DFT results

YInGaAlSb<sub>4</sub> [Pm]; HSE06 (remark: doubtful: it includes the strain energy of another functional's geometry); E<sub>f</sub> -0.33 eV atom⁻¹
Li<sub>2</sub>ReBr<sub>5</sub>Cl [P1]; rVV10 (remark: not the ground state; doubtful); hole conductivity effective mass (directional harmonic mean) 2.034 mₑ
Tl<sub>2</sub>ICl [Amm2], +0.5% biaxial strain in the (001) plane; rVV10; calculated lowest direct band-gap energy E<sub>dir</sub> 1.532 eV
zinc tantalum nitride (ZnTa<sub>2</sub>N<sub>4</sub>) [Fd-3m]; MACE-MPA-0 (machine-learned potential); incompressibility 184 GPa
Ga<sub>3</sub>Al<sub>2</sub>N<sub>2</sub>Sb<sub>3</sub> [R3m]; r²SCAN-L; atomic volume 21.6 Å³ per atom
Ag [Fm-3m], -1.5% biaxial strain in the (111) plane; optB86b-vdW (remark: doubtful); E<sub>strain</sub> 4.870 meV per atom
intermetallic SrPtCuZn [R3m]; HSE06; E<sub>f</sub> -0.54 eV atom⁻¹
Al<sub>2</sub>SiTe [I-42d]; AM05 (remark: doubtful); average electron effective mass 0.34 mₑ
WMoIrCo [Pmmm], +2.4% biaxial strain in the (001) plane; LDA (remark: without LO-TO splitting); highest optical phonon frequency at Γ 217 cm^-1
intermetallic Sr<sub>2</sub>PtZn<sub>3</sub> [R-3m]; PBEsol; atomic volume 20.4 Å³ per atom
intermetallic Sr<sub>2</sub>NiAu<sub>3</sub>Zn<sub>4</sub> [Amm2]; HSE06; calculated band gap 0.00 eV
gallium aluminum indium phosphide (Ga<sub>2</sub>AlInP<sub>4</sub>) [Cm]; PBEsol; E<sub>f</sub> -0.23 eV atom⁻¹